We ran r2SCAN on RhZn2Al6 (space group P-62m) and found that its ε1 at 633 nm is -5.0 and its Im(ε) at 633 nm is 40.

When Sc2WRu5Si2 (space group P4/mbm) is calculated with r2SCAN, the ε1 at 633 nm is 22 and the Im(ε) at 633 nm is 29.

When La6CBi2 (space group Fm-3m) is calculated with r2SCAN+rVV10, the ε1 at 633 nm is 1.3 and the Im(ε) at 633 nm is 10.

When La2PtIn (space group Cmcm) is calculated with r2SCAN, the ε1 at 633 nm is -4.1 and the Im(ε) at 633 nm is 14.

We ran r2SCAN on Ba2CuGa7 (space group P4mm) and found that its ε1 at 633 nm is -3.4 and its Im(ε) at 633 nm is 23.

When HoPt2 (space group Fd-3m) is calculated with r2SCAN, the ε1 at 633 nm is 18 and the Im(ε) at 633 nm is 23.

When CaYAg4 (space group Cmmm) is calculated with r2SCAN, the ε1 at 633 nm is 0.29 and the Im(ε) at 633 nm is 12.

We ran r2SCAN+rVV10 on AuSb2 (space group Pnnm) and found that its ε1 at 633 nm is -3.3 and its Im(ε) at 633 nm is 34.

We ran r2SCAN on La8Zn2In (space group C2/m) and found that its ε1 at 633 nm is -11 and its Im(ε) at 633 nm is 23.

When Ba2AuGa3Al4 (space group P-4m2) is calculated with r2SCAN, the ε1 at 633 nm is 2.0 and the Im(ε) at 633 nm is 27.

We ran r2SCAN on ZrPd6Al5 (space group Cmmm) and found that its ε1 at 633 nm is -4.7 and its Im(ε) at 633 nm is 19.

When Sc4CuZn2Ga (space group R-3m) is calculated with r2SCAN, the ε1 at 633 nm is 2.6 and the Im(ε) at 633 nm is 17.

When ScNbFe2 (space group P4/mmm) is calculated with r2SCAN, the ε1 at 633 nm is 2.8 and the Im(ε) at 633 nm is 24.

We ran r2SCAN on ScHf3C2Se2 (space group P3m1) and found that its ε1 at 633 nm is 2.4 and its Im(ε) at 633 nm is 11.

When AuSn5As4 (space group I4/mmm) is calculated with r2SCAN, the ε1 at 633 nm is -18 and the Im(ε) at 633 nm is 34.

When Y3Mg3Pd2Zn (space group P-62m) is calculated with r2SCAN, the ε1 at 633 nm is -9.1 and the Im(ε) at 633 nm is 18.

We ran r2SCAN on Y5AuGa4 (space group P4/mmm) and found that its ε1 at 633 nm is -3.6 and its Im(ε) at 633 nm is 26.

We ran r2SCAN on Y2Au3Ga2 (space group C2/m) and found that its ε1 at 633 nm is -2.9 and its Im(ε) at 633 nm is 21.

We ran r2SCAN on Rh6ZnP4 (space group P-6m2) and found that its ε1 at 633 nm is 7.6 and its Im(ε) at 633 nm is 18.

We ran r2SCAN+rVV10 on La8Ir3AuTe4 (space group R-3m) and found that its ε1 at 633 nm is 9.0 and its Im(ε) at 633 nm is 5.1.

We ran r2SCAN on Eu3Ta2N6 (space group I4/mmm) and found that its ε1 at 633 nm is 8.8 and its Im(ε) at 633 nm is 3.4.

When Ti2VRh5 (space group Pbam) is calculated with r2SCAN, the ε1 at 633 nm is 10 and the Im(ε) at 633 nm is 33.

We ran r2SCAN on Y3ScZn2 (space group P4/mmm) and found that its ε1 at 633 nm is 2.8 and its Im(ε) at 633 nm is 15.

We ran r2SCAN on Re3Tc (space group P6_3/mmc) and found that its ε1 at 633 nm is 2.2 and its Im(ε) at 633 nm is 26.

We ran r2SCAN on LaZrTaIr2 (space group I-4m2) and found that its ε1 at 633 nm is 2.4 and its Im(ε) at 633 nm is 22.

When Fe2CuGa (space group P4/mmm) is calculated with r2SCAN, the ε1 at 633 nm is -4.3 and the Im(ε) at 633 nm is 17.

When Hf2CuAl3 (space group Cm) is calculated with r2SCAN, the ε1 at 633 nm is 6.2 and the Im(ε) at 633 nm is 19.

When YAg5 (space group F-43m) is calculated with r2SCAN, the ε1 at 633 nm is -11 and the Im(ε) at 633 nm is 15.

When CaCuAuGa2 (space group I-4m2) is calculated with r2SCAN, the ε1 at 633 nm is -14 and the Im(ε) at 633 nm is 13.

We ran r2SCAN on Y2Ag2Al (space group Immm) and found that its ε1 at 633 nm is -11 and its Im(ε) at 633 nm is 11.

We ran r2SCAN on TaNbMo6 (space group P4/mmm) and found that its ε1 at 633 nm is -1.9 and its Im(ε) at 633 nm is 26.

We ran r2SCAN on Y2Rh3Ir3B4 (space group P2/m) and found that its ε1 at 633 nm is 0.04 and its Im(ε) at 633 nm is 19.